Calculated properties

We ran PBEsol on Hf2Mo3N5 in I4/mmm (remark: doubtful) and found that its N(E) within ~0.2 eV of EF is 0.480 states/eV per atom.

When Ca3BN3 in P4/mmm (+2.25% [100] uniaxial strain, lateral dimensions fixed) is calculated with PBEsol (remark: doubtful), the harmonic average of the effective mass of holes over crystal directions is 0.621 mₑ.

When CoGe in R-3m (+1% biaxial strain parallel to (11-20)) is calculated with LDA (VWN), the N(E) within ~0.2 eV of EF is 0.934 states/eV per atom, the average band velocity magnitude at EF is 3.161 10⁵ m/s and the highest spin magnetic moment among all atomic sites is 0.001 Bohr magnetons.

When Ba2ZrSnO6 in P4/mmm (ordering with P4/mmm symmetry, 33% of pairs unlike) is calculated with PBEsol, the V/N is 14.3 Å³ per atom.